Crystal	System	Functional	Remark	Result
thermal ALD of Al3Ti on Al-terminated Al3Ti(110) from TiCl4, then Al(CH3)3, then H2	doses: 10 Pa for 2 s then 100 Pa for 10 s then 100 Pa for 10 s, with 5 s purges	a mean-field microkinetic model on rev-vdW-DF2 (worse than guessing on published processes)	this model missed its lab check; saturation is unsure, as dense layers rebuild the surface; etching, with solid C favoured; that may be false, as this functional puts deposition too far uphill; the amount may depend on the film's assumed reach; the co-reactant alone keeps depositing its own metal	net Al GPC at 400 °C -11 atoms/nm²; net Ti GPC at 400 °C -3.7 atoms/nm²
RuAl deposition by thermal ALD with successive exposures of aluminum-terminated RuAl(100) to RuF5, Al(N(CH3)2)3 and H2	doses: 10 Pa for 2 s then 100 Pa for 10 s then 100 Pa for 10 s, with 5 s purges	a mean-field microkinetic model on optB88-vdW//rev-vdW-DF2 (worse than guessing on published processes)	this model missed its lab check; saturation is unsure, as dense layers rebuild the surface; no growth of RuAl, with solid C favoured; that may be false, as this functional puts deposition too far uphill; the co-reactant alone keeps depositing its own metal	net Al GPC at 400 °C 0.00 atoms/nm²; net Ru GPC at 400 °C 0.00 atoms/nm²
thermal ALD of CuAl2 on Al-terminated θ-CuAl2(001) from Cu(hfac)2, then AlCl3, then H2	doses: 10 Pa for 2 s then 100 Pa for 10 s then 100 Pa for 10 s, with 5 s purges, hfac: hexafluoroacetylacetonate	a mean-field microkinetic model on rev-vdW-DF2 (worse than guessing on published processes)	this model missed its lab check; the precursor already loosens a ligand as it lands; the model has no sink for the precursor's carbon, so any that stays limits growth; saturation is unsure, as dense layers rebuild the surface; no growth of CuAl2; that may be false, as this functional puts deposition too far uphill; not yet steady	net Al GPC at 400 °C 0.00 atoms/nm²; net Cu GPC at 400 °C 0.011 atoms/nm²
thermal ALD of Al3Ta on Al-terminated Al3Ta(110) from TaBr5, then AlH(CH3)2	doses: 10 Pa for 2 s then 100 Pa for 10 s, with 5 s purges	a mean-field microkinetic model on optB88-vdW//rev-vdW-DF2 (worse than guessing on published processes)	this model missed its lab check; saturation is unsure, as dense layers rebuild the surface; no growth of Al3Ta, with solid TaC favoured; that may be false, as this functional puts deposition too far uphill; not yet steady	net Al GPC at 100 °C -0.027 atoms/nm²; net Ta GPC at 100 °C 0.057 atoms/nm²
thermal ALD of TiAl on Al-terminated γ-TiAl(110) from Ti(C6H6)2, then Al(N(CH3)2)3, then H2	doses: 10 Pa for 2 s then 100 Pa for 10 s then 100 Pa for 10 s, with 5 s purges	a mean-field microkinetic model on r2SCAN+rVV10//rev-vdW-DF2 (worse than guessing on published processes)	this model missed its lab check; the model has no sink for the precursor's carbon, so any that stays limits growth; saturation is unsure, as dense layers rebuild the surface; the slab's lower magnetic state isn't used; no growth of TiAl, with solid TiC favoured; that may be false, as this functional puts deposition too far uphill	net Al GPC at 400 °C 0.00 atoms/nm²; net Ti GPC at 400 °C 0.00 atoms/nm²
ABC-type thermal IrAl ALD on Al/Ir-terminated IrAl(110) (A = IrF6, B = Al(N(CH3)2)3, C = H2)	doses: 10 Pa for 2 s then 100 Pa for 10 s then 100 Pa for 10 s, with 5 s purges	a mean-field microkinetic model on r2SCAN+rVV10//rev-vdW-DF2 (worse than guessing on published processes)	this model missed its lab check; saturation is unsure, as dense layers rebuild the surface; self-limited growth, off the film's composition, with solid AlF3 favoured	net Al GPC at 300 °C 0.00 atoms/nm²; net Ir GPC at 300 °C 1.3 atoms/nm²